Task: estimate the DD-RSH-CAM result for Ti incorporated on the Al sublattice in wurtzite AlN.
Answer: nearest-neighbor Ti-N distance (charge state +1) 1.90 Å, titanium displacement from the lattice site in the +1 charge state 0.03 Å, nearest-neighbor Ti-N distance (charge state 0) 1.96 Å, titanium displacement from the lattice site in the 0 charge state 0.10 Å, nearest-neighbor Ti-N distance (charge state -1) 2.09 Å and titanium displacement from the lattice site in the -1 charge state 0.14 Å

Q: What does DD-RSH-CAM give for Ti incorporated on the Al sublattice in Al$_{7}$BN$_{8}$ (Cm, #8) (ordered-alloy cell, site 4b, N coordination number 4, mean interatomic distance to these N atoms 1.90 Å)?
A: The nearest-neighbor Ti-N distance (charge state -2) is 2.01 Å, the titanium displacement from the lattice site in the -2 charge state is 0.29 Å, the nearest-neighbor Ti-N distance (charge state -4) is 2.02 Å and the titanium displacement from the lattice site in the -4 charge state is 0.30 Å.

Task: estimate the DFT-r2SCAN result for Ti in an interstitial position in ordered Ga$_{0.125}$Al$_{0.875}$N (Cm, #8) (alloy with ordered site occupancies).
Answer: nearest-neighbor Ti-N distance (charge state +4) 1.81 Å, nearest-neighbor Ti-N distance (charge state +3) 1.84 Å, nearest-neighbor Ti-N distance (charge state +2) 2.02 Å, nearest-neighbor Ti-Ga distance (charge state 0) 2.22 Å, nearest-neighbor Ti-N distance (charge state -1) 2.03 Å and nearest-neighbor Ti-Ga distance (charge state -2) 2.04 Å

Q: What does DFT-r2SCAN give for Ti incorporated on the In sublattice in ordered In$_{0.125}$Al$_{0.875}$N (Cm, #8) (alloy with ordered site occupancies)?
A: The nearest-neighbor Ti-N distance (charge state +1) is 1.93 Å and the titanium displacement from the lattice site in the +1 charge state is 0.03 Å.